First-principles data

r²SCAN run on triclinic Sr₂La₈Si₅CO₂₆ [No. 1] finished: shear modulus = 56 GPa, Young's modulus = 146 GPa
r²SCAN+rVV10 run on Sn2O3 [R-3] finished: shear modulus = 24 GPa, Young's modulus = 59 GPa
r²SCAN+rVV10 run on RbNdS2 [R-3m] finished: shear modulus = 27 GPa, Young's modulus = 68 GPa
r²SCAN+U run on monoclinic LiTi₂O₄ [No. 10] finished: shear modulus = 55 GPa, Young's modulus = 137 GPa
r²SCAN run on monoclinic Zr₂Se₂S [No. 12] finished: shear modulus = 44 GPa, Young's modulus = 111 GPa
r²SCAN+U+rVV10 run on MgMo2O4 [Fd-3m] finished: shear modulus = 41 GPa, Young's modulus = 113 GPa
r²SCAN+rVV10 run on triclinic Na₄SiO₄ [No. 2] finished: shear modulus = 36 GPa, Young's modulus = 91 GPa
r²SCAN+rVV10 run on orthorhombic ZrMoGe [No. 62] finished: shear modulus = 99 GPa, Young's modulus = 252 GPa